A film, in (010) orientation, of W2Ga2Al7 (about 12 Å thick (on the ordered crystal's own axes), with Pb for the outermost Ga) was studied in DFT (PBEsol), where its average nearest-neighbour interatomic distance equals 2.622 angstrom, its vertical height h between the lowest and highest atoms equals 12.82 angstrom and its distance from a substituted site to the nearest host atom in the film equals 3.031 angstrom.
monoclinic FeCo2 (#12) was studied in SOGGA, where its electronic density of states near the Fermi level (within about 0.2 eV) equals 0.927 states/eV per atom, its spin polarisation of the electronic states near the Fermi level equals -67.48 % and its maximum local spin moment equals 2.605 μB.
tetragonal WRu3 (#139) was studied in DFT (PBEsol), where its atomic volume equals 14 A^3/atom.
Within DFT (PBEsol), tetragonal ScNbGe (#129) (remark: without LO-TO splitting) is found to have an ω_max(Γ) of 273 cm⁻¹.
Within AM05, the Pd_Li defect in hexagonal LiBa2AgP2 (#187) (1 in 4) (remark: doubtful: it includes the strain energy of another functional's geometry) is found to have a substitution energy of 0.3 eV.
P substituting for C in Nb4ZnAlC2 (P-6m2) (1 in 8) was studied in SevenNet-0 (machine-learned potential), where its substitution energy equals 0.7 eV.
Within DFT-LDA, the (110) surface of IrCo2Al (P4/mmm) (9.2 Å film) is found to have an electronic density of states near the Fermi level (within about 0.2 eV) of 1.475 states/eV per atom, a spin polarisation of the electronic states near the Fermi level of -12.42 % and a maximum local spin moment of 0.832 μB.
A neutral Se vacancy (site 5 of 6) in a sheet of TiSnSSe3 (36-atom cell) was studied in r²SCAN+rVV10 (remark: doubtful), where its workfunction equals 5.6 eV.
Within DFT (r2SCAN), wolframite-type GaTaO4 is found to have a formation energy per atom of -2.7 eV atom⁻¹.
The Ag_Bi defect in orthorhombic Sc4ZrNi2Bi (#69) (1 in 4) was studied in r²SCAN+SOC (remark: doubtful: it includes the strain energy of another functional's geometry), where its substitution energy equals 1.3 eV.
Within PET-OMat-S (machine-learned potential), orthorhombic ordered Hf0.5Ti0.5VMo4 (#25) is found to have a Voigt–Reuss–Hill shear modulus of 46.70 GPa, a Hill Young's modulus EH of 129.5 GPa, a frequency of the highest optical mode at Γ in the computed cell of 351.2 cm⁻¹, an excess enthalpy over a mechanical mixture of P-4m2 TiV3Mo8 and P-4m2 Hf3TiMo8 of 0.562 meV/atom, a Poisson's ratio νH in the Hill approximation of 0.386 and a polycrystalline P-wave velocity of 5.297 km/s.
The Zn_Ga defect in orthorhombic YCu4Ga (#65) (1 in 6) was studied in HSEsol, where its electronic density of states near the Fermi level (within about 0.4 eV) equals 0.378 states/eV per atom.
The In_Sn defect in chalcopyrite CdSnAs2 (1 in 8) was studied in BLYP (remark: doubtful), where its net spin magnetic moment per cell equals 0.002 μB and its maximum local spin moment equals 0.000 μB.
Within rMS-RPBEl, a film, in (110) orientation, of TaCuZn2 (about 8 Å thick) is found to have a theoretical Eg of 0.0 eV.
tetragonal Co2AgCu (#139) was studied in DFT (PBEsol), where its atomic volume equals 12 A^3/atom.
Within LMBJ, the Nb_Mg defect in post-perovskite MgGeO3 (#63) (1 in 6) (remark: doubtful: the moment doesn't fit the electron count, so bands are partly filled on this k-mesh) is found to have a net spin magnetic moment per cell of 2.04 μB and a maximum local spin moment of 1.736 μB.